r2SCAN+SOC gives IrPdSi<sub>2</sub> (110) in P2<sub>1</sub>/m, No. 11 (8.8 Å film) a density of electronic states g(E) within roughly 0.2 eV on either side of the Fermi level of 0.393 states/eV per atom.
HSE03 predicts that Ca<sub>2</sub>Ni<sub>2</sub>Zn (100) in Immm, No. 71 (8.2 Å film) has a density of electronic states g(E) within roughly 0.2 eV on either side of the Fermi level of 0.462 states/eV per atom.
GGA-PBEsol predicts that a (0001)-oriented slab of TaNb<sub>2</sub>Co<sub>9</sub> (about 12 Å thick (on the ordered crystal's own axes), with Ir for the outermost Co) has a density of electronic states g(E) within roughly 0.2 eV on either side of the Fermi level of 1.076 states/eV per atom.
GGA-PBEsol predicts that CoCu<sub>6</sub> (10-11) in R-3m, No. 166 (10.8 Å film) has a density of electronic states g(E) within roughly 0.2 eV on either side of the Fermi level of 0.515 states/eV per atom, a spin polarization near E<sub>F</sub> of -38.89 % and a largest on-site spin moment of 1.658 μ_B.
r²SCAN predicts that CrTiSiN (11-20) in R3m, No. 160 (5.8 Å film) has a density of electronic states g(E) within roughly 0.2 eV on either side of the Fermi level of 0.512 states/eV per atom and a spin polarization near E<sub>F</sub> of -6.86 %.
HSE predicts that RuIr<sub>4</sub> (10-11) in R-3m, No. 166 (4.7 Å film) has a density of electronic states g(E) within roughly 0.2 eV on either side of the Fermi level of 0.950 states/eV per atom.
TM gives a nanosheet of Hf<sub>2</sub>NbSnS<sub>8</sub> in P2/m, No. 10 (2 layers) a density of electronic states g(E) within roughly 0.2 eV on either side of the Fermi level of 0.287 states/eV per atom.
SG4 gives a (001) film of Ca4LaSe5 (about 15 Å thick ({100} on the underlying cubic axes), with Mg for the outermost Ca) a density of electronic states g(E) within roughly 0.2 eV on either side of the Fermi level of 0.207 states/eV per atom.
r²SCAN gives CaRu<sub>4</sub>Sn<sub>6</sub> (001) in I-42m, No. 121 (4.9 Å film) (remark: doubtful) a density of electronic states g(E) within roughly 0.2 eV on either side of the Fermi level of 0.972 states/eV per atom.
optB86b-vdW predicts that NiBi<sub>4</sub> (101) in P4/nbm, No. 125 (9.0 Å film) (remark: doubtful) has a density of electronic states g(E) within roughly 0.2 eV on either side of the Fermi level of 0.500 states/eV per atom.
r²SCAN predicts that a (10-10)-oriented slab of Cu<sub>2</sub>Al (about 11 Å thick ({211} on the underlying cubic axes), with In for the outermost Al) has a density of electronic states g(E) within roughly 0.2 eV on either side of the Fermi level of 0.301 states/eV per atom.
HSE predicts that LaSc<sub>2</sub>Ga<sub>4</sub> (100) in Immm, No. 71 (10.2 Å film) has a density of electronic states g(E) within roughly 0.2 eV on either side of the Fermi level of 0.539 states/eV per atom.
HSE12s predicts that RhPdZnAl (110) in P4mm, No. 99 (10.7 Å film) has a density of electronic states g(E) within roughly 0.2 eV on either side of the Fermi level of 0.290 states/eV per atom.
rev-vdW-DF2 predicts that α-CTa<sub>2</sub> (11-20) in P-3m1, No. 164 (7.7 Å film) has a density of electronic states g(E) within roughly 0.2 eV on either side of the Fermi level of 0.616 states/eV per atom.
optB88-vdW gives Ti<sub>2</sub>MoSb (110) in P4/mmm, No. 123 (7.2 Å film) a density of electronic states g(E) within roughly 0.2 eV on either side of the Fermi level of 0.963 states/eV per atom.
DFT-LDA gives VCo2Si3 in R3m a density of electronic states g(E) within roughly 0.2 eV on either side of the Fermi level of 0.469 states/eV per atom.
DFT-LDA gives CoFe (110) in Pm-3m, No. 221 (5.9 Å film) a density of electronic states g(E) within roughly 0.2 eV on either side of the Fermi level of 0.805 states/eV per atom, a spin polarization near E<sub>F</sub> of -48.70 %, a largest on-site spin moment of 2.767 μ_B, a magnetocrystalline anisotropy per atom (positive favours an easy axis over an easy plane) of 0.008 meV/atom, a magnetocrystalline anisotropy energy per unit film area (positive for an easy axis) of 0.072 mJ/m² and an orbital magnetic moment of the most magnetic element of 0.065 μ_B.
DFT-LDA gives CsUAuSe<sub>3</sub> (110) in Cmcm, No. 63 (8.0 Å film) a density of electronic states g(E) within roughly 0.2 eV on either side of the Fermi level of 1.388 states/eV per atom, a spin polarization near E<sub>F</sub> of 100 % and a largest on-site spin moment of 1.850 μ_B.
r²SCAN predicts that BaIn<sub>4</sub>Sb<sub>2</sub> (010) in C2/m, No. 12 (7.6 Å film) has a density of electronic states g(E) within roughly 0.2 eV on either side of the Fermi level of 0.344 states/eV per atom.
r2SCAN+D4 gives Ag<sub>4</sub>Al (110) in I4/m, No. 87 (9.0 Å film) (remark: doubtful) a density of electronic states g(E) within roughly 0.2 eV on either side of the Fermi level of 0.298 states/eV per atom.
r²SCAN predicts that the (001) surface of MgGa in Cmcm (10.3 Å film) (remark: doubtful) has a density of electronic states g(E) within roughly 0.2 eV on either side of the Fermi level of 0.426 states/eV per atom.
rMS-RPBEl predicts that Y<sub>3</sub>Sc<sub>2</sub> (11-20) in R-3m, No. 166 (5.1 Å film) has a density of electronic states g(E) within roughly 0.2 eV on either side of the Fermi level of 2.418 states/eV per atom.
r2SCAN+SOC predicts that Y<sub>2</sub>PtTe in R3m, No. 160 has a density of electronic states g(E) within roughly 0.2 eV on either side of the Fermi level of 0.310 states/eV per atom and an average v<sub>F</sub> of 3.236 10⁵ m/s.
r2SCAN+SOC gives ordered Ta<sub>0.5</sub>Nb<sub>0.5</sub>W (110) in Fm-3m, No. 225 (6.8 Å film) a density of electronic states g(E) within roughly 0.2 eV on either side of the Fermi level of 0.896 states/eV per atom.